First-principles data

zinc blende BP (space group F4̄3m), Ge_B defect, charge +1 by HSE06 (remark: from a small supercell, whose images affect the defect strongly) => separation between the germanium atom and each of its 4 nearest phosphorus atoms 2.20 Å, k_stretch(Ge–P) for the 4 nearest P atoms 15.4 eV/Å²
InP, Ge_In defect, charge +1 by PBEsol => separation between the germanium atom and each of its 4 nearest phosphorus atoms 2.40 Å, k_stretch(Ge–P) for the 4 nearest P atoms 5.4 eV/Å²